Formula  Symmetry  Case  Theory  Mean surface excess energy per unit area [J m⁻²]  Isotropic part of the mean tensile surface stress [N/m]
V4MoFe  P4/mmm  (100) surface, ending in V2Mo over V2Fe and, on the other side, ending in V2Fe over V2Mo  r2SCAN  2.92  1.4
Sc2Pt4GaAl  P-3m1  (0001) surface, ending in half a plane of Pt over Ga and, on the other side, ending in half a plane of Pt over Sc, Pt and Al  r2SCAN  1.58  1.2